Simulation summary

r2SCAN+rVV10 gives C2H5OH(ads) on clean Ag(111) (coverage 0.87 per nm², intact) a slab deformation energy of 0.01 eV, an E_def(adsorbate) of 0.01 eV, a ΔE_int of the deformed adsorbate and slab of -0.57 eV and a non-local dispersion part of the adsorption energy of -0.27 eV. r2SCAN+rVV10 gives pyridine adsorbed on GaN(0001), with three Cl for every four top Ga atoms (coverage 0.95 per nm², intact) (remark: the slab has an unscreened polarization field) a slab deformation energy of 0.01 eV, an E_def(adsorbate) of 0.00 eV, a ΔE_int of the deformed adsorbate and slab of -0.40 eV and a non-local dispersion part of the adsorption energy of -0.26 eV. r2SCAN+rVV10 gives EtCOOH adsorbed on Si(111), with one H on each top Si atom (coverage 0.87 per nm², intact) a slab deformation energy of 0.01 eV, an E_def(adsorbate) of 0.00 eV, a ΔE_int of the deformed adsorbate and slab of -0.28 eV and a non-local dispersion part of the adsorption energy of -0.19 eV. r2SCAN+rVV10 predicts that CH4 on clean Ru(10-10) (coverage 1.09 per nm², intact) has a slab deformation energy of 0.02 eV, an E_def(adsorbate) of 0.03 eV, a ΔE_int of the deformed adsorbate and slab of -0.41 eV, a non-local dispersion part of the adsorption energy of -0.17 eV, a change in zero-point energy upon adsorption of 0.01 eV and a top harmonic vibrational wavenumber of the adsorbate of 3156 cm^-1. r2SCAN+rVV10 predicts that HCOOH adsorbed on bare Pd(111) (coverage 0.95 per nm², intact) has a slab deformation energy of 0.02 eV, an E_def(adsorbate) of 0.09 eV, a ΔE_int of the deformed adsorbate and slab of -0.92 eV, a non-local dispersion part of the adsorption energy of -0.24 eV, a change in zero-point energy upon adsorption of 0.00 eV and a top harmonic vibrational wavenumber of the adsorbate of 3072 cm^-1. r2SCAN+rVV10 gives octafluorocyclobutane adsorbed on fluorinated rutile SnO2(110), with 4.7 terminal F and 4.7 bridging F per nm² (coverage 0.78 per nm², intact) a slab deformation energy of 0.02 eV, an E_def(adsorbate) of 0.02 eV, a ΔE_int of the deformed adsorbate and slab of -0.55 eV and a non-local dispersion part of the adsorption energy of -0.39 eV. r2SCAN+rVV10 gives SiH2Cl2/AlN(10-10) with Al–F capping on every top Al and N–H capping on every top N (coverage 1.08 per nm², intact) (remark: at best metastable, as a reacted form is lower in r2SCAN+rVV10) a slab deformation energy of 0.01 eV, an E_def(adsorbate) of 0.01 eV, a ΔE_int of the deformed adsorbate and slab of -0.52 eV, a non-local dispersion part of the adsorption energy of -0.27 eV, a change in zero-point energy upon adsorption of 0.02 eV and a top harmonic vibrational wavenumber of the adsorbate of 2306 cm^-1. r2SCAN+rVV10 gives InMe3 adsorbed on β-Si3N4(0001) with 6.0 Cl and 6.0 NH per nm² (coverage 0.67 per nm², intact) (remark: at best metastable, as a reacted form is lower in r2SCAN+rVV10) a slab deformation energy of 0.00 eV, an E_def(adsorbate) of 0.01 eV, a ΔE_int of the deformed adsorbate and slab of -0.46 eV and a non-local dispersion part of the adsorption energy of -0.28 eV. r2SCAN+rVV10 gives acetic acid adsorbed on Ge(111), with one H on each top Ge atom (coverage 0.80 per nm², intact) a slab deformation energy of 0.01 eV, an E_def(adsorbate) of 0.00 eV, a ΔE_int of the deformed adsorbate and slab of -0.25 eV and a non-local dispersion part of the adsorption energy of -0.16 eV. r2SCAN+rVV10 predicts that GaMe3 adsorbed on bare tetragonal SrTiO3(001), TiO2-ended (coverage 0.83 per nm², intact) (remark: the real surface's reconstruction is left out) has a slab deformation energy of 0.37 eV, an E_def(adsorbate) of 0.76 eV, a ΔE_int of the deformed adsorbate and slab of -2.69 eV and a non-local dispersion part of the adsorption energy of -0.47 eV. r2SCAN+rVV10 gives W(CO)6 on clean Pt(111) (coverage 0.94 per nm², intact) (remark: the program warned about an electronic state; at best metastable, as a reacted form is lower in r2SCAN+rVV10) a slab deformation energy of 0.59 eV, an E_def(adsorbate) of 2.92 eV, a ΔE_int of the deformed adsorbate and slab of -6.30 eV and a non-local dispersion part of the adsorption energy of -0.97 eV. r2SCAN+rVV10 predicts that DEZ/ZrN(100) (clean surface) (coverage 0.73 per nm², intact) has a slab deformation energy of 0.18 eV, an E_def(adsorbate) of 0.69 eV, a ΔE_int of the deformed adsorbate and slab of -2.59 eV and a non-local dispersion part of the adsorption energy of -0.52 eV. r2SCAN+rVV10 gives SiMe3(NHSiMe3) adsorbed on hydroxylated monoclinic HfO2(001), with 7.6 bridging OH per nm² (coverage 0.95 per nm², intact) a slab deformation energy of 0.10 eV, an E_def(adsorbate) of 0.11 eV, a ΔE_int of the deformed adsorbate and slab of -1.22 eV and a non-local dispersion part of the adsorption energy of -0.63 eV. r2SCAN+rVV10 predicts that ZnEt2 adsorbed on bare WC(0001), ending in W (coverage 1.14 per nm², intact) (remark: at best metastable, as a reacted form is lower in r2SCAN+rVV10) has a slab deformation energy of 0.12 eV, an E_def(adsorbate) of 0.49 eV, a ΔE_int of the deformed adsorbate and slab of -2.52 eV and a non-local dispersion part of the adsorption energy of -0.64 eV. r2SCAN+rVV10 gives ZnEt2 adsorbed on bare diamond(100), with symmetric dimers (2×1) (coverage 0.99 per nm², intact) (remark: a lower magnetic state wasn't used; at best metastable, as a reacted form is lower in r2SCAN+rVV10) a slab deformation energy of 0.30 eV, an E_def(adsorbate) of 1.52 eV, a ΔE_int of the deformed adsorbate and slab of -3.14 eV and a non-local dispersion part of the adsorption energy of -0.51 eV. r2SCAN+rVV10 predicts that MoF6 on clean Cu(100) (coverage 0.99 per nm², intact) has a slab deformation energy of 0.08 eV, an E_def(adsorbate) of 1.36 eV, a ΔE_int of the deformed adsorbate and slab of -3.40 eV and a non-local dispersion part of the adsorption energy of -0.33 eV. r2SCAN+rVV10 gives BF3 adsorbed on Si0.5Ge0.5(100), with OH on each dimer's Si and H on its Ge, on alternate sides of the row (coverage 0.82 per nm², intact) (remark: one random arrangement of the alloy) a slab deformation energy of 0.24 eV, an E_def(adsorbate) of 1.05 eV, a ΔE_int of the deformed adsorbate and slab of -2.17 eV, a non-local dispersion part of the adsorption energy of -0.21 eV, a change in zero-point energy upon adsorption of 0.02 eV and a top harmonic vibrational wavenumber of the adsorbate of 1255 cm^-1. r2SCAN+rVV10 gives MeOH adsorbed on InP(100)-(2×2), ending in P dimers with one H each (coverage 0.72 per nm², intact) a slab deformation energy of 0.03 eV, an E_def(adsorbate) of 0.02 eV, a ΔE_int of the deformed adsorbate and slab of -0.55 eV, a non-local dispersion part of the adsorption energy of -0.18 eV, a change in zero-point energy upon adsorption of 0.03 eV and a top harmonic vibrational wavenumber of the adsorbate of 3713 cm^-1. r2SCAN+rVV10 gives SiH2Cl2 adsorbed on fluorinated monoclinic ZrO2(001), with 7.5 bridging F per nm² (coverage 0.93 per nm², intact) (remark: at best metastable, as a reacted form is lower in r2SCAN+rVV10) a slab deformation energy of 0.08 eV, an E_def(adsorbate) of 0.07 eV, a ΔE_int of the deformed adsorbate and slab of -0.82 eV, a non-local dispersion part of the adsorption energy of -0.27 eV, a change in zero-point energy upon adsorption of 0.03 eV and a top harmonic vibrational wavenumber of the adsorbate of 2334 cm^-1. r2SCAN+rVV10 predicts that aniline adsorbed on chlorinated α-Al2O3(0001), with 5.1 terminal Cl and 5.1 bridging OH per nm² (coverage 0.73 per nm², intact) (remark: distant slab atoms move, so it may depend on the cell's size; at best metastable, as a reacted form is lower in r2SCAN+rVV10) has a slab deformation energy of 1.20 eV, an E_def(adsorbate) of 0.33 eV, a ΔE_int of the deformed adsorbate and slab of -2.40 eV and a non-local dispersion part of the adsorption energy of -0.46 eV.